Computed values

r2SCAN on r2SCAN+rVV10 geometries gives the adsorbed product of the step O-InMe2* + NH3 → O-InMe(NH2)* + CH4 (earlier: InMe3 binds at O-H and loses Me as CH4) on α-cristobalite SiO2(101) slab with single (Q3) silanols at a coverage of 4.9 nm⁻² (at a coverage of 0.61/nm²) (remark: the product may have lower forms) an E_vac(with adsorbate) − E_vac(without adsorbate) of -0.56 eV. HSE06 on r2SCAN geometries gives a Ga atom (bonded to 4 O at 1.82 to 1.85 Å) in amorphous gallium zinc oxide with an atomic Ga:Zn ratio of 1:2 (pristine structure from quench run 6) (remark: such values missed their lab check; a learned potential made the glass; the sign means little, as η is near 1) a ⁷¹Ga quadrupole coupling C_Q (eQV_zz/h) of 11.2 MHz. r²SCAN predicts that wurtzite AlN:Mg,Zr (25 cation% Mg, 25 cation% Zr, substituted only in every second basal plane) (Al24Mg12Zr12N48 supercell, zero stress, monodomain) (remark: not checked against measurements) has a piezoelectric coefficient e33 of 1.97 C m⁻², a piezoelectric coefficient e31 of -0.51 C m⁻², a piezoelectric coefficient e15 of -0.39 C m⁻² and an e31,f of -1.64 C m⁻². r2SCAN ΔSCF gives an O atom (neighbours Ga at 1.83 Å (which has 4 O), In at 2.06 Å (5 O), In at 2.15 Å (5 O)) in amorphous indium gallium oxide with an atomic In:Ga ratio of 1:2 (pristine structure from quench run 5) (remark: not checked against measurements; a learned potential made the glass) a core-electron binding energy shift ΔCEBE of O 1s from the O mean in the defect-free film of 0.22 eV. PBEsol ΔSCF on r2SCAN+rVV10 geometries predicts that a C atom (bonded to 3 H, and to Al of the surface) of intact adsorbed InMe3 on AlN(0001) with 75% F coverage relative to the top-layer Al sites (at a coverage of 1.00/nm²) (remark: its lab check passed, but had no case like this; the slab has an unscreened polarization field; partly dissociated, with a bond stretched by over 18%; the slab's own field lowers the top's lines by roughly 0.55 eV against the substrate's; at best metastable, as a reacted form is lower; a bond of the surface opens) has a C 1s binding energy (referenced to the vacuum level of the adsorbate-free surface, calibrated to one measured line) of 289.46 eV. HISS gives a regular Hf atom (as a self-trapping site) near the interface of amorphous HfO2 on amorphous In3GaZn2O8 (4.0 Å into the amorphous HfO2 from interface 2, at a site bonded to 5 O, Fermi level at the VBM of amorphous In3GaZn2O8) (remark: one site in one model; not checked against measurements) an E_form in charge state q = 0, referenced to the as-built neutral configuration of 0.00 eV. r2SCAN+rVV10 with HSE06 band edges + a polaron self-interaction correction predicts that a Ca(In) center in cubic ordered In0.75Al0.25As (P-43m) (chemically ordered alloy) (remark: spin-orbit coupling matters here, and is left out; may be too deep; this method missed its lab check) has a (0/1-) defect level above the top of the valence band of 0.13 eV and a (0/1-) defect level below the bottom of the conduction band of 0.91 eV. PBEsol (partly with r2SCAN force constants) + T-matrix predicts that a vacancy on the Mg sublattice of magnesium oxide (net charge -2 e) (remark: not checked against measurements; the defect's scattering is probably a little low; a charged defect's resonance can depend on the cell's size; the change in the bonds probably reaches beyond the atoms calculated; a lower structure may have been missed; this charge state may not be the stable one) has a ν_res, lowest resonant scattering frequency of phonons, sharp or broad, from phase shifts of 7.3 THz. r2SCAN+rVV10 gives the removal of one surface atom as H2O(g) on rearranged, initially bare monoclinic ZrO2(001) surface at an adsorbed HCl coverage of 5.6 nm⁻² (cell area 1.07 nm²) (remark: not checked against measurements; a rebuilt layer, which a real surface needn't reach; an upper bound) an energy required for removal at the least strongly held site found, any ligands being taken from the surface of 1.66 eV. PBEsol ΔSCF on r2SCAN+rVV10 geometries gives a W atom (in Cl4W; bonded to 4 Cl, and to 2 O of the surface) of the adsorbed product of the step O-H* + WCl5 → O-WCl4* + HCl on monoclinic HfO2(-111) hydroxylated to 2.3 bridged and 2.3 terminal OH groups/nm² (at a coverage of 0.76/nm²) (remark: its lab check passed, but had no case like this; its calibration, in a metal, may not carry over; the product may have lower forms; about the mean of a spin-split line; less sure for a transition metal in a compound) a W 4f7/2 binding energy (referenced to the vacuum level of the adsorbate-free surface, calibrated to one measured line) of 39.18 eV. r2SCAN-D4/SMD//B3LYP-D4 predicts that the aqueous cleavage of the Si-Cl bond of Si(SiH3)3-Cl (a cluster model of silicon after a halogen's etch) by HF2⁻ (4 further explicit waters, etchant at 1 mol/L, associative path) (remark: this method missed its lab check; the change with temperature is unreliable; rough, as its top isn't a saddle) has a per-bond log10 TST rate (rate in s⁻¹) for 1 M etchant at T = 80 °C of 7.6. r2SCAN+rVV10 gives a shorted FeCAP made of (111)-oriented Pca21 Hf0.5Zr0.5O2 and Ru(0001) electrodes (6 cation planes thick, ordered alloy, hcp Ru strained to fit the film, abrupt single-domain model, polarization counted from cubic fluorite, with Zn in place of all the outermost cations and 1 O removed for each outermost cation at its top interface, polarized toward the top interface, at the interface that the polarization points away from) (remark: not checked against measurements) an areal density of O(film)–Ru(electrode) contacts of 11.0 per nm², a smallest interatomic separation between film-side O and electrode-side Ru of 1.97 Å, an average contact length d_avg from oxygen in the film to ruthenium in the electrode of 2.18 Å, an areal density of Hf(film)–Ru(electrode) contacts of 15.5 per nm², a smallest interatomic separation between film-side Hf and electrode-side Ru of 2.99 Å and an average contact length d_avg from hafnium in the film to ruthenium in the electrode of 3.43 Å. r2SCAN + T-matrix and Boltzmann transport predicts that a H(Te) center in zinc telluride (1×10²⁰ cm⁻³ defects in the +1 charge state, H displaced on relaxation into an interstitial–vacancy-like pair, without phonon–carrier scattering) (remark: this method missed its lab check on dopants that give free carriers; the defect's scattering is probably a little low) has a phonon thermal conductivity at 300 K with mean free paths limited to 20 nm by boundary scattering of 2.05 W m⁻¹ K⁻¹, a phonon thermal conductivity at 300 K with mean free paths limited to 100 nm by boundary scattering of 3.40 W m⁻¹ K⁻¹ and a phonon thermal conductivity at 300 K with mean free paths limited to 1000 nm by boundary scattering of 5.41 W m⁻¹ K⁻¹. TASK on r2SCAN geometries predicts that Pb-doped InGaZnO4 (R3m, 11.1% of In sites substituted, 1.4×10²¹ cm⁻³) (non-SOC calculation, crystal with distinct Ga and Zn layers, ordered array of charge-neutral dopants, undoped lattice constants from r2SCAN) (remark: not checked against measurements) has a conduction electron group velocity as a fraction of the undoped band's at the filling level for one electron per dopant atom, corrected for folding by the dopant superlattice of 0.98, a conduction-band unfolding weight at the nominal Fermi energy for one electron per impurity of 81 %, a Pb contribution to the conduction band at the energy reached by filling it with one electron per dopant of 3.1 % and a contribution of the replaced host atom to the conduction band before doping, at the Fermi level for one electron per dopant of 2.8 %. ωB97M-V/SMD//B3LYP-D4 gives the aqueous oxidation of the Ge-H bond of Ge(GeH3)3-H (a germanium cluster model) by H2O2 with NH3 (3 more explicit waters, c(etchant) = 1 mol/L, etchant preassembled, oxidation in one step) (remark: this method missed its lab check) a ΔG of the reactant complex vs. separated reactants (25 °C) of 23.7 kJ mol⁻¹ and a ΔG of the product complex vs. separated reactants (25 °C) of -329.6 kJ mol⁻¹. rev-vdW-DF2 predicts that an ordered monolayer of the carboxylic acid C7H5F9O2 (R-COOH → RCOO* + H*, R = 1H,1H,2H,2H-perfluorohexyl, H* on a surface anion) on unmodified WO3(001) in the monoclinic phase (coverage 1.84 molecules nm⁻², 1 per surface cell) (remark: this kind of calculation missed its lab check; protons moved, so the layer isn't quite the equation's product) has a film thickness from the topmost atom of the uncoated substrate to the topmost atom of the monolayer, ignoring hydrogen of 5.1 Å. r2SCAN+rVV10 gives the reaction HF(g) → F(surface) + 1/2 H2(g) on initially bare Ru(10-10), after adsorbing 8.7 F per nm² (0.92 nm² cell) (remark: this method missed its lab check; its electronic state is in doubt; r2SCAN+rVV10's magnetism here may be an artefact) a cumulative average reaction energy up to this coverage, starting from zero of -0.58 eV. rev-vdW-DF2 gives loss of one H atom from adsorbed CH3CHNCH3 to the surface, forming CH3CNCH3* and H*, on Al-terminated Ni2Al3(10-11) (remark: not checked against measurements) a reaction energy at infinite separation of the adsorbed species of 0.03 eV. DD-RSH-CAM predicts that a Ru(Al) center in cubic ordered Ga0.875Al0.125As (F-43m) (chemically ordered alloy) has a nearest-neighbour Ru–As distance, charge state +1 of 2.36 Å, an off-center distance of the Ru dopant, charge state +1 of 0.05 Å, a nearest-neighbour Ru–As distance, charge state 0 of 2.37 Å, an off-center distance of the Ru dopant, charge state 0 of 0.03 Å, a nearest-neighbour Ru–As distance, charge state -1 of 2.38 Å and an off-center distance of the Ru dopant, charge state -1 of 0.06 Å. HSE06 predicts that the S(Si)–Au(Si) complex in silicon (ground-state structure at each charge state q) has a formation energy change ΔE_form of the defect in charge state 0 for a -1.5% hydrostatic change in cell volume of 22 meV, a formation energy change ΔE_form of the defect in charge state 0 for a +1.5% hydrostatic change in cell volume of -28 meV, a change in defect formation energy at -2% biaxial strain in the (001) plane, most favorable orientation, charge state 0 of -81 meV, a change in defect formation energy at +2% biaxial strain in the (001) plane, most favorable orientation, charge state 0 of -160 meV, a ΔE_form (-1% strain, uniaxial stress ∥ [110], q = 0, most stable orientation) of -55 meV and a ΔE_form (+1% strain, uniaxial stress ∥ [110], q = 0, most stable orientation) of -52 meV. LC-ωPBE-D3(BJ)/SMD//B3LYP-D4 gives the aqueous cleavage of the Si-N bond of Si(OH)3-NHSiH3 (a cluster model of silicon nitride) by HF (2 further explicit waters, etchant at 1 mol/L, associative path) (remark: this method missed its lab check; the change with temperature is unreliable; ωB97M-V's Si-N barriers are far below those from measured etch rates) a per-bond log10 TST rate (rate in s⁻¹) for 1 M etchant at T = 80 °C of 2.6. ωB97M-V/SMD//B3LYP-D4 with no outer waters predicts that the aqueous conversion of [Zn(C6H8N3O2)(H2O)3]⁺ (octahedral, singlet, ligand bound by 1 amine N, 1 carboxyl O and 1 ring N, protonated at ring N) to [Zn(C6H8N3O2)(H2O)]⁺ (tetrahedral, singlet, ligand bound by 1 amine N, 1 carboxyl O and 1 ring N, protonated at ring N) (balanced by liquid water; ligand, in any protonation state: L-histidinate) (remark: not checked against measurements) has a standard Gibbs energy change (ΔG°, 25 °C) of 19.1 kJ mol⁻¹. r2SCAN + transition-state theory with a kT/h prefactor predicts that a Ga dangling bond back-bonded to three As atoms near the HfO2/GaAs(110) interface (1.0 Å into the GaAs from interface 2, the lower (110) face of GaAs against HfO2, total charge 0, reaction: Ga• + H2O → Ga-OH + H) (remark: one path at one site in one model; the released atom ends up bonded, not free; not checked against measurements) has a log10(k_rev/s⁻¹) with zero-point energy correction at 125 °C of 2.9 and a log10(k_rev/s⁻¹) with zero-point energy correction at 400 °C of 7.2. HSE06 predicts that Al on Ga's site with added H near the interface of amorphous Al2O3 on β-Ga2O3(-201) (7.0 Å inside β-phase Ga2O3 from interface #1) (remark: one site in one model; its depth differs with its charge) has a total spin magnetization in charge state +1 of 0.00 μB. ωB97M-V//ωB97X-D3(BJ) predicts that the gas-phase dissociative ionization e⁻ + Sc(OH)(OiPr)2 → Sc(OiPr)2 + OH⁺ + 2 e⁻ (remark: not checked against measurements) has a thermochemical threshold at 0 K of 18.37 eV. GGA-PBEsol predicts that a kink in the step along [1-11] on the (110) surface of W (Im-3m) (unreconstructed, from the vicinal (13 11 -4) surface with kinks 9.1 Å apart and terraces 9.3 Å wide, for the W atom with 13 neighbours within 3.28 Å) has a displacement Δz from the ideal bulk site along the outward normal of the vicinal surface of 0.08 Å, an average bond length change relative to bulk of -0.4 % and an occupied d-band center relative to the Fermi level of -2.79 eV. HSE06 on r2SCAN geometries predicts that an O atom (bonded to 1 In and 2 Ga; 3.40 Å from the defect) at interstitial H (charge -1; as H on metal; nearest metals Ga at 1.7 Å, Zn at 1.8 Å, Ga at 2.7 Å, Ga at 3.1 Å and In at 3.2 Å) in amorphous phase of In-Ga-Zn-O with 2:3:1 cation stoichiometry (remark: such values missed their lab check; a learned potential made the glass; usually not the lowest form at this charge) has a NQCC C_Q for ¹⁷O of 6.13 MHz. r²SCAN gives the cubic boron arsenide (111) surface (F-43m) (19.3 Å slab, cut between atomic planes 2.07 Å apart, with B outermost on one side and As on the other, reconstructed in a cell of 3.38 × 5.86 Å, on the side cut with As outermost, for the B atom 0.60 Å below the outermost atom) (remark: may depend on the slab's thickness) a q_Bader of 0.16 e and a shortest B-As interatomic distance of 2.044 Å. HSE06 ΔSCF on r2SCAN+rVV10 geometries gives an O atom (in a molecule with no bond to the surface; bonded to C; one of 2 alike) of intact adsorbed CoCp(CO)2 on amorphous InGaZnO4 surface with OH at an areal density of 6.9 nm⁻² (at a coverage of 0.86/nm²) (remark: its lab check passed, but had no case like this; one small patch, and a learned potential made the glass; the surface is metastable, as it has a lower form) an O 1s binding energy (referenced to the vacuum level of the adsorbate-free surface, calibrated to one measured line) of 538.74 eV and an O 1s chemical shift referenced to the substrate's own O 1s line of 4.20 eV. r²SCAN predicts that the Nb(W)–N(Se) complex in 2H-tungsten diselenide (2H polytype, at the measured lattice, charge 0, atom: W with 1 N at 1.99 Å and 5 Se at 2.53 to 2.55 Å, 2.0 Å from the defect) has a ground-state Bader charge of W of 1.31 e and a shift in the QTAIM atomic charge of W from its value in the defect-free crystal of 0.21 e. CCSD(T)//ωB97X-D3(BJ) predicts that the gas-phase protolysis SiHF2CH3 + HF → SiHF3 + CH4 has a 298 K reaction enthalpy of -148.2 kJ mol⁻¹. HSE06+D3(BJ)//r2SCAN+rVV10 predicts that a 4-atom Cu cluster on the bare GaAs(110) surface (lowest-energy structure found, unreacted with the surface) (remark: the same calculation in r2SCAN+rVV10 missed its lab check; an atom lies within the surface; includes a change of depth between the clusters; rests on an intact structure that is metastable against reacting with the surface) has a splitting energy into 2-atom + 2-atom adsorbed clusters of 0.41 eV.